crystal & functional & remark & decadic logarithm of the reaction rate constant in cm³ per molecule per second at 100 °C in the high-pressure limit & decadic logarithm of the reaction rate constant in cm³ per molecule per second at 200 °C in the high-pressure limit & decadic logarithm of the reaction rate constant in cm³ per molecule per second at 300 °C in the high-pressure limit & decadic logarithm of the reaction rate constant in cm³ per molecule per second at 400 °C in the high-pressure limit \\
\hline
gas-phase formation of CrO$_2$(NH$_2$NH)Cl and HCl from CrO$_2$Cl$_2$ and N$_2$H$_4$ by protonolysis & transition-state theory with Eckart tunneling on ωB97M-V//ωB97X-D3(BJ) & this method missed its lab check on rates & -18.2 & -17.5 & -17.0 & -16.7 \\
gas-phase reaction of Mo(C$_6$H$_6$)(CO)$_2$ with CH$_3$OH giving the oxidative-addition product MoH(C$_6$H$_6$)(CH$_3$O)(CO)$_2$ & transition-state theory with Eckart tunneling on PBE0-D3(BJ)//ωB97X-D3(BJ) & the same calculation in ωB97M-V missed its lab check on rates; may be far slower at low pressure & -17.1 & -16.5 & -16.1 & -15.8 \\